{"formula": "ZrSi2", "sg": "Cmcm", "case": "vacancy-mediated migration of Ni, on Zr's site, paired with a vacancy of Zr, axes c < a < b, rich limits set by the pure elements or spontaneous vacancies, ignoring other compounds", "xc": "PBEsol on r2SCAN geometries", "remark": "the same calculation in r2SCAN missed its lab check; diffusion in real samples may be far faster", "Q with thermal equilibrium vacancies (Zr-rich limit) [eV]": 6.97, "Q with thermal equilibrium vacancies (Si-rich limit) [eV]": 4.69}
{"formula": "splitting of Mo(CO)2(NO)* into co-products Mo(CO)2* and NO* on the (110) face of molybdenum", "xc": "harmonic transition-state theory on rev-vdW-DF2", "remark": "this method missed its lab check on barriers; the barrier may be far too high, as the path may not begin at the reactant's lowest pose; no saddle, as the path falls straight to the products", "log10 of the forward rate constant in s⁻¹ at 200 °C": 5.7, "log10 of the forward rate constant in s⁻¹ at 300 °C": 6.9, "log10 of the forward rate constant in s⁻¹ at 400 °C": 7.7, "log10 of the reverse reaction rate per site in s⁻¹ at unit coverages and 300 °C": 7.4}
{"formula": "Si2N2O", "case": "Si knock-on, sinoite structure, axes c < b < a, bonded to 3 N and 1 O, 200-atom cell at 0 K, kicked about 3° off the line of one of its bonds, away from that neighbour, 68° from pointing at a bonded neighbour, 81° from the c axis, on a line that passes 1.6 Å from the N atom 0.7 Å ahead, one trajectory after a recoil of 42.8 eV", "xc": "RPBE on r2SCAN geometries", "remark": "not checked against measurements", "excess energy of the relaxed damaged cell over the undamaged cell [eV]": 19.40}
{"formula": "sulfur-doped AlP (F-43m) with a dopant concentration of 7.6×10²⁰ atoms/cm³ (3.12% of the phosphorus replaced)", "case": "periodic array of neutral dopants, at the undoped r2SCAN lattice, no spin-orbit coupling", "xc": "TASK on r2SCAN geometries", "remark": "not checked against measurements", "electron Fermi energy referenced to the conduction band edge [eV]": 0.360}
{"formula": "Cr at the [1-100](11-21) STGB in hcp Ru (tilt axis [1-100], boundary plane (11-21))", "case": "substituting on the most open Ru site, one solute atom per 0.84 nm²", "xc": "r²SCAN", "remark": "this method missed its lab check", "energy of the segregated solute minus that of the solute on a substitutional site in bulk Ru [eV]": -0.24}
{"formula": "Al2SiO5/GaN(0001) with N_O near the interface", "case": "0.8 Å into the amorphous Al2SiO5 from interface 1, the Ga face, (0001), of GaN against Al2SiO5, at a site bonded to 2 Al + 1 Ga", "xc": "HSE", "remark": "one site in one model; one charge is only metastable; the glass itself may hold the carrier; not converged with the cell's size; this method missed its lab check; includes rebonding", "vertical trap level above EV of GaN, charge state +3 → +2 [eV]": 1.70, "structural relaxation energy after vertical charging, q = +3 to q = +2 [eV]": 1.92, "ΔQ = (Σ mi ΔR_i²)^½ between charge states +3 and +2 [amu^½ Å]": 3.8}
{"formula": "gaseous MoF3Cl", "case": "name: chlorotrifluoromolybdenum", "xc": "binary-encounter-Bethe (BEB) theory on G0W0 levels//ωB97X-D3(BJ)", "remark": "not checked against measurements", "total electron impact ionisation cross-section at 10 eV [Å²]": 0.0123, "total electron impact ionisation cross-section at 12 eV [Å²]": 0.182, "total electron impact ionisation cross-section at 15 eV [Å²]": 0.826, "total electron impact ionisation cross-section at 20 eV [Å²]": 2.92, "total electron impact ionisation cross-section at 30 eV [Å²]": 6.38, "total electron impact ionisation cross-section at 50 eV [Å²]": 9.64}
{"formula": "MgAl2O4 in the amorphous state", "case": "one H2O molecule, at one cell's bottleneck, centred 1.09 Å from the nearest atom of the undisturbed glass, closest contact H to O 1.47 Å, at the transition state", "xc": "r2SCAN+rVV10", "remark": "a learned potential made the glass; bonds of the glass change; for the intact gas, which may also react with the glass; the gas reacts beyond the saddle", "highest harmonic frequency of the guest (host atoms fixed) [1/cm]": 3230, "2nd highest harmonic frequency of the guest (host atoms fixed) [1/cm]": 2880, "3rd highest harmonic vibrational wavenumber of the guest in the rigid glass [1/cm]": 1670, "harmonic wavenumber ν̃ of the 4th highest guest mode in a rigid glass matrix [1/cm]": 1120, "harmonic wavenumber ν̃ of the 5th highest guest mode in a rigid glass matrix [1/cm]": 970, "harmonic wavenumber ν̃ of the 6th highest guest mode in a rigid glass matrix [1/cm]": 650}
{"formula": "amorphous oxide of In and Zn in the atomic ratio 1:3", "case": "Zn atom (neighbours O at 1.94, 1.98 and 2.00 Å; H at 1.64 Å; nearest metal Zn at 2.74 Å; 1.64 Å from the defect) at an O vacancy holding one H (charge -1; as H on metal; the missing O was bonded to 2 In and 2 Zn; nearest metals Zn at 1.9 Å, In at 1.9 Å, Zn at 2.1 Å, In at 2.4 Å and Zn at 2.7 Å)", "xc": "LAK on r2SCAN geometries", "remark": "such values missed their lab check; a learned potential made the glass; it may ionize in a larger cell; metals trap two of the electrons, and in HSE06 such forms are almost never as stable as charge +1", "QCC C_Q for Zn-67 [MHz]": -11.6, "asymmetry parameter of the nuclear quadrupole interaction": 0.39}
{"formula": "amorphous Si3N4 surface terminated with 4.3 NH2 and 4.3 NH groups per nm²", "case": "band of the rock of NH2 bonded to Si (mixed with the motion of the slab's own bonds; the higher in wavenumber of 2 such; one mode per cell) at the reacting site before the step N-H* + HfCl4 → N-HfCl3* + HCl, 1.2 nm² cell", "xc": "GGA-PBEsol", "remark": "not checked against measurements; one small patch, and a learned potential made the glass; rough, from few k-points", "in-plane infrared intensity Ix + Iy per cell [km/mol]": 21}
{"formula": "c-Si", "case": "defect pair of an Al substitutional and Cr in an interstitial position, net spin 4 μB at charge +1 and 5 μB at charge 0", "xc": "r²SCAN", "remark": "such energies were too low in their lab check", "vertical emission energy for radiative electron capture at charge state +1 [eV]": 0.59, "vertical photoionization energy for electron emission from charge state 0 [eV]": 0.69, "vertical photoluminescence energy for hole capture at charge 0 [eV]": 0.09, "Franck-Condon photoionization energy for hole release from charge +1 [eV]": 0.19}
{"formula": "N_O point defect close to the interface of amorphous Al2O3 on amorphous InGaZnO4", "case": "0.6 Å into the amorphous InGaZnO4 from interface 2", "xc": "r²SCAN", "remark": "one site in one model; one charge is only metastable; the glass itself may hold the carrier; includes a wider rearrangement of the stack; an unsure charge correction; the same calculation in HSE06 missed its lab check", "E(+2/+1) − EV, with EV of amorphous InGaZnO4 [eV]": -0.27}